DFT results

When an O vacancy near the interface of SiO2 on Si(001) (model 2) (0.3 Å into the amorphous SiO2 from interface 1, total charge 0, reaction: Si-Si + H2O → Si-OH + H-Si) is calculated with r²SCAN+rVV10 + transition-state theory with a kT/h prefactor (remark: one path at one site in one model; the bonds that change differ from those named; not checked against measurements), the log10 of the zero-point-corrected forward rate per second (at 125 °C) is 10.4, the log10 of the zero-point-corrected forward rate per second (at 400 °C) is 11.7, the log10 of the zero-point-corrected reverse rate per second (at 125 °C) is -10.9 and the log10 of the zero-point-corrected reverse rate per second (at 400 °C) is -0.9. When a Ga atom (with a share of the trapped electrons; neighbours O at 1.86, 1.90 and 1.97 Å; nearest metal In at 2.72 Å; 3.58 Å from the defect) at interstitial H (charge -1; as a hydroxyl; nearest metals Ga at 2.6 Å, Ga at 2.6 Å, Zn at 3.1 Å, Zn at 3.1 Å and Zn at 3.2 Å) in amorphous phase of InGaZnO4 (3 K/ps quench) is calculated with HSE06 on r²SCAN geometries (remark: such values missed their lab check; a learned potential made the glass; metals trap two of the electrons, and in HSE06 such forms are almost never as stable as charge +1; includes a lasting rearrangement of the glass), the quadrupole coupling C_Q of ⁷¹Ga is -17.7 MHz and the field-gradient asymmetry η is 0.44. We ran r²SCAN with HSE06 band edges on interstitial P in anatase TiO2 in I41/amd (with the pure elements as reservoirs) (remark: a lower state may be missing; an unsure finite-size correction; not checked against measurements) and found that its formation energy with Fermi level in mid gap is -5.94 eV and its most stable charge with Fermi level in mid gap is 5 e. When 4H-SiC(0001), with one H on each top Si atom, after adsorbing 1.0 O per nm² (cell area 0.98 nm²) is calculated with r²SCAN+rVV10 (remark: on the hexagonally stacked one of this polytype's two terraces), the mean Bader charge before the modification (surface Si bonded to 1 O of the added atoms) is 2.87 e, the mean Bader charge after the modification (surface Si bonded to 1 O of the added atoms) is 3.03 e, the mean length of the intact back bonds to C before the modification (surface Si bonded to 1 O of the added atoms) is 1.879 Å and the mean length of the intact back bonds to C after the modification (surface Si bonded to 1 O of the added atoms) is 1.874 Å. We ran r²SCAN+rVV10 on the reaction Si2Cl6 → SiCl3* + SiCl3* (dissociative adsorption; SiCl3 = trichlorosilyl) on bare TiN(100) surface (surface supercell of 1.16 nm²) (remark: this method missed its lab check on barriers) and found that its activation barrier (from the adsorbed state) is 0.63 eV, its transition-state energy (relative to the separated reactants) is -2.43 eV and its reverse barrier is 0.47 eV. We ran scalar-relativistic Hartree-Fock on a neutral V atom interacting with a neutral Ba atom in vacuum (pair energy minus the sum of the isolated-atom energies, lowest state found) (remark: not checked against measurements) and found that its interaction energy (1.3 Å apart) is 55.63 eV, its interaction energy (1.4 Å apart) is 38.41 eV, its interaction energy (1.5 Å apart) is 26.95 eV, its interaction energy (1.6 Å apart) is 19.13 eV, its interaction energy (1.8 Å apart) is 9.802 eV and its interaction energy (2 Å apart) is 5.378 eV. When TaCl5 on amorphous Al2O3 with 7.2 OH/nm² (coverage 0.90 × 10¹⁴ cm⁻², molecular state) is calculated with r²SCAN+rVV10 (remark: one small patch, and a learned potential made the glass; the surface is metastable, as it has a lower form; a bond of the surface opens), the net Bader charge on the adsorbate is -0.38 e and the vacuum level shift on adsorption is 1.50 eV. When random substitution of titanium by aluminum in titanium monoaluminide (TiAl) in No. 123 (c = 2.9/100 per lattice site, or 6% relative to Ti sites only) is calculated with PBEsol, the shortest distance from Ti to the nearest Ti is 2.75 Å, the shortest distance from Ti to the nearest Al is 2.69 Å and the shortest distance from Al to the nearest Al is 2.76 Å. We ran ωB97M-V/SMD//B3LYP-D4 on the aqueous cleavage of the Si-O bond of Si(OH)2F-OSi(OH)3 (a cluster model of SiO2) by water (helped by NH3) (3 further explicit waters, etchant at 1 mol/L, associative path) (remark: this method missed its lab check) and found that its electronic energy of the reactant complex relative to the separated reactants is -86.2 kJ/mol, its electronic energy of the first transition state relative to the separated reactants (Si-O forms) is -53.6 kJ/mol, its electronic energy of the first intermediate relative to the separated reactants (adduct) is -56.7 kJ/mol, its electronic energy of the second transition state relative to the separated reactants (2 H transfers) is -45.5 kJ/mol, its electronic energy of the second intermediate relative to the separated reactants (adduct) is -92.7 kJ/mol and its electronic energy of the third transition state relative to the separated reactants (Si-O breaks) is -53.5 kJ/mol. We ran RPBE//rev-vdW-DF2 on the reaction Mo(acac)3(g) + 3/4 (CH3)3CNH2(g) → Mo(s) + 3/4 CH3CN(g) + 27/4 C2H4(g) + 3 CO2(g) (acac: acetylacetonate) (remark: this method missed its lab check, putting depositions too far uphill) and found that its electronic reaction energy is 4.23 eV, its reaction free energy with each gas at 1 bar (200 °C) is -2.95 eV, its reaction free energy with each gas at 1 bar (300 °C) is -4.30 eV and its reaction free energy with each gas at 1 bar (400 °C) is -5.64 eV. We ran RPBE on rescaled rev-vdW-DF2 geometries on substitutional In on the Rh site 0.5 Å below the Si-terminated (011) surface of MnP-type RhSi (shortest axis b, longest axis c, indium relaxes out of the lattice site) (remark: the same calculation in rev-vdW-DF2 missed its lab check on pure metals; reference state: a whole plane shifted sideways, so it may depend on the slab's size) and found that its segregation energy (from the like site 3.3 Å deep, negative if this site is favored) is -1.30 eV. When the reaction CH3CH(CH3)NC(CH2)NCH(CH3)CH3* → CH3CH(CH3)NC(CH2)NC(CH3)CH3* + H* on Ni/Si-terminated NiSi(111) is calculated with RPBE//rev-vdW-DF2 (remark: the barrier may be too low, as DFT didn't follow the whole path), the activation barrier from the adsorbed reactant is 1.42 eV. When vacancy-compensated B-doped Pca2₁ HfO2, B on 12.5% of cation sites and vacancies on 3.12% of O sites (zero pressure, one Hf28B4O62 SQS) is calculated with LDA (remark: not checked against measurements), the calculated band gap (counting any defect levels) is 3.82 eV. When an O vacancy with added 2 H near the interface of amorphous Al2O3 on amorphous InGa3Zn2O8 (0.4 Å into the amorphous Al2O3 from interface 2) is calculated with HSE06 (remark: one site in one model; includes a wider rearrangement of the stack; a lower structure may be missing; the passivant doesn't stay bonded at the defect; an unsure charge correction; not checked against measurements), the passivation reaction energy (negative if exothermic) exchanging atoms with H2 molecules (Fermi level at mid-gap of amorphous InGa3Zn2O8) is -2.93 eV. We ran PBEsol on perovskite-phase SrTiO3 with 1 magnesium and 2 tantalum co-substituted for titanium in every 4 formula units (minimum-energy configuration among those sampled, fully optimized, P1 symmetry, a ≤ b ≤ c in pseudocubic notation) (remark: not checked against measurements) and found that its lattice constant a is 3.951 Å, its lattice constant b is 3.956 Å, its lattice constant c is 3.969 Å, its volume per formula unit is 62.02 Å³, its mean bond angle at the anions that join octahedra is 165.0 degrees and its largest deviation of a cell angle from 90° is 0.2 degrees. We ran a collision-limit estimate on CCSD(T)//PBE0-D3(BJ) on the gas-phase reaction SCl → S + Cl (remark: not checked against measurements) and found that its log10 of an upper bound on the high-pressure rate constant in s⁻¹ (200 °C) is -14.5, its log10 of an upper bound on the high-pressure rate constant in s⁻¹ (300 °C) is -9.3 and its log10 of an upper bound on the high-pressure rate constant in s⁻¹ (400 °C) is -5.7. We ran a collision-limit estimate on CCSD(T)//PBE0-D3(BJ) on the gas-phase reaction SiI → Si + I (remark: not checked against measurements) and found that its log10 of an upper bound on the high-pressure rate constant in s⁻¹ (200 °C) is -17.2, its log10 of an upper bound on the high-pressure rate constant in s⁻¹ (300 °C) is -11.6 and its log10 of an upper bound on the high-pressure rate constant in s⁻¹ (400 °C) is -7.7. When the aqueous cleavage of the Si-O bond of Si(OH)2-O in the ring Si(OH)2O(Si(OH)2O)3 (a cluster model of SiO2) by HF (3 additional explicit water molecules, 1 M etchant, associative mechanism) is calculated with ωB97M-V/SMD//B3LYP-D4 (remark: this method missed its lab check), the Gibbs energy barrier at 25 °C (largest rise from the reactants or any minimum reached first) is 53.1 kJ/mol, the log10 of the Eyring rate per bond in s⁻¹ (25 °C, 1 mol/L of etchant) is 3.5 and the log10 of the second-order Eyring rate constant per bond in L mol⁻¹ s⁻¹ (25 °C, dilute limit) is 3.5. We ran HSE06 ΔSCF on r²SCAN+rVV10 geometries on an O atom (in C3H6O; bonded to C, and to Si of the surface) of reacted acetone (turned into C4H9O (with CH3 from the slab, on Si)) on amorphous SiO2 with 4.1 Si-CH3 per nm² (coverage 0.69 per nm²) (remark: its lab check passed, but had no case like this; one small patch, and a learned potential made the glass; other products may be lower) and found that its core-level O 1s binding energy (from the vacuum level of the adsorbate-free surface, calibrated to one measured line) is 536.97 eV and its core-level O 1s binding-energy shift (relative to the substrate's own line) is -0.30 eV. When gaseous WMe4 (name: tetramethyltungsten) is calculated with CCSD(T)//ωB97X-D3(BJ) (remark: not checked against measurements), the vertical ionization energy is 6.91 eV, the adiabatic ionization energy is 6.68 eV, the adiabatic electron affinity is 0.31 eV and the anion vertical detachment energy is 0.86 eV. When alpha-niobium hemicarbide in No. 62 (r2SCAN-optimized geometry with lattice parameters b < c < a) is calculated with r²SCAN+SOC, the ballistic conductance per area (across the (111) plane) is 0.180 ×10¹⁵ S/m². When the gas-phase reaction SiH3CH3 → SiH2CH3 + H is calculated with rev-vdW-DF2//PBE0-D3(BJ) (remark: not checked against measurements), the reaction enthalpy at 298 K is 378.7 kJ/mol. We ran transition-state theory on rev-vdW-DF2//r²SCAN+rVV10 (no better than guessing on published processes) on the initial uptake of bis(ethylcyclopentadienyl)ruthenium after the inhibitor pyridine (100 Pa; a layer with a one-molecule gap in each cell wherever it stays) on bare Mo(110) vs. methylated amorphous SiO2 standing in for SiOCH, σ(Si-CH3) = 2.8 nm⁻², σ(OH) = 1.4 nm⁻² (at 10 Pa precursor) (remark: this method missed its lab check on sticking probabilities; first steps on ideal surfaces, not a film's selectivity; one patch of a glass that a learned potential made; the limits are for a further step that takes 1 s or no time; the slab may have a lower form; this approach missed its lab check on selectivity; uptake on Mo(110) may be too high; uptake on SiOCH may be too high) and found that its lower limit of log10 of the uptake rate on Mo(110) over that on SiOCH (150 °C) is 12.6 and its upper limit of log10 of the uptake rate on Mo(110) over that on SiOCH (150 °C) is 15.6. We ran rev-vdW-DF2 on Pd(111) with adsorbed ZrCl4 and no other surface species or termination layer (coverage 0.95 × 10¹⁴ cm⁻², molecular state) (remark: the same calculation in r2SCAN+rVV10 missed its lab check) and found that its adsorption energy (negative if bound) is -1.93 eV.